First-principles data

At the PBEsol ΔSCF on r2SCAN+rVV10 geometries level, a C atom (bonded to 3 H and Al; C-Al 1.96 Å) of intact adsorbed AlMe2Cl on β-Si3N4(10-10) with 4.5 NH2 and 4.5 NH per nm² (coverage 0.76 per nm²) (remark: its lab check passed, but had no case like this) shows a C 1s binding energy (referenced to the vacuum level of the adsorbate-free surface, calibrated to one measured line) of 287.76 eV.
According to PBEsol ΔSCF on r2SCAN+rVV10 geometries, a C atom (bonded to 2 H, C and Al; C-C 1.54 Å, C-Al 2.01 Å) of intact adsorbed AlEt3 on a-HfO2 with F coverage of 6.7 nm⁻² (adsorbed at a surface density of 0.84 × 10¹⁴ per cm²) (remark: its lab check passed, but had no case like this; one small patch, and a learned potential made the glass; the surface is metastable, as it has a lower form) has a C 1s binding energy (referenced to the vacuum level of the adsorbate-free surface, calibrated to one measured line) of 288.94 eV.
At the HSE06 ΔSCF on r2SCAN+rVV10 geometries level, a C atom (in C2H6O2Sb; bonded to 3 H and C) of the adsorbed product of the step O-Sb(OEt)2* + H2O → O-Sb(OH)(OEt)* + EtOH (earlier: Sb(OEt)3 binds at O-H and loses OEt as EtOH) on silanol-terminated SiO2 (α-cristobalite, (101) face) with 4.9 single ≡Si–OH sites per nm² (adsorbed at a surface density of 0.61 × 10¹⁴ per cm²) (remark: its lab check passed, but had no case like this; the product may have lower forms; less sure, as electrons probably drifted into a level that the hole pulls down) shows a C 1s binding energy (referenced to the vacuum level of the adsorbate-free surface, calibrated to one measured line) of 290.57 eV.